Calculated properties

B3 MgTe, temperature: 300, mass of: Mg, mass: 40.0 | Boltzmann equation in r2SCAN, with Mg's mass set to 40 | off-diagonal share of the phonon thermal conductivity at 300 K from r2SCAN Boltzmann transport with one atomic species assigned a different mass: 0.71 % | 4-phonon to total scattering rate ratio τ_4ph⁻¹/τ_tot⁻¹ for heat-carrying modes with one element's mass rescaled (phonon BTE, r2SCAN, 300 K): 21.0 % | mean free path above which phonons carry half of the heat at 300 K (Boltzmann transport equation, r²SCAN, altered mass for one element): 105.9 nm | a-axis lattice thermal conductivity κ_lat at 300 K with mass substitution on one element (r2SCAN, phonon BTE): 14.38 W m-1 K-1 | phonon thermal conductivity along the b axis at T = 300 K from r²SCAN Boltzmann transport calculations with the mass of one atomic species modified: 14.38 W m-1 K-1 | r²SCAN Boltzmann transport lattice thermal conductivity κ_lat along c at 300 K with an artificial mass for one element: 14.38 W m-1 K-1
tetragonal Hg2SnGeAs4 in I-4 | r2SCAN+rVV10 | ρ_calc: 6.98 g/cm3 | energy above the lowest-energy combination of other phases: 38 meV atom⁻¹ | cohesive energy: 2.67 eV per atom | density of states at the Fermi energy: 0.00 per eV per atom